DFT results

crystal	symmetry	system	method	remark	volume [Å^3/atom]
ordered FeTe0.5Se0.5S	Pm, no. 6	2 + 2 superlattice	MACE-MPA-0 (machine-learned potential)	-	15.9
PdPtGe2	P21/c	2 + 2 superlattice	MACE-MPA-0 (machine-learned potential)	-	16.6
Cu<sub>2</sub>PdSn	#31	-	PBEsol	-	14.5
SiGe	#51	2/2 superlattice	PBEsol	-	21.4
La2Pt2SiGe	Pmm2	2 + 2 superlattice	PET-OMat-S (machine-learned potential)	-	22.9
FePdNiPt	#123	2/2 superlattice	EAM (force field)	-	13.1
HfTiNbN<sub>3</sub>	#156	-	r2SCAN+rVV10	-	10.7
FeCoB<sub>2</sub>	#57	2/2 superlattice	PET-OMat-S (machine-learned potential)	not the ground state	7.9